SrCaSi (space group No. 62)
functional: DFT-PBEsol
K_0: 37 GPa

PbY8In7O24 (space group P-1), (-111) surface
functional: DFT-r2SCAN
surface energy: 1.2 J/m²

FeNiSi₄ (space group No. 123)
functional: DFT-r2SCAN
formation energy per atom: -0.3 eV atom⁻¹

Mo₃Te₄(112̄3) slab (space group No. 148)
functional: r²SCAN+rVV10
work function Φ: 5.2 eV

W₃SeS₅(001) slab (space group No. 36)
functional: r²SCAN+rVV10
surface energy: 0.2 J/m²

Zn₂PCl (space group No. 122)
functional: DFT-r2SCAN
K_0: 46 GPa

Co₂ZrGe (space group No. 194)
functional: DFT-r2SCAN
theoretical E_gap: 0.0 eV

Hf₂OsTl (space group No. 123)
functional: DFT-r2SCAN
formation energy per atom: -0.3 eV atom⁻¹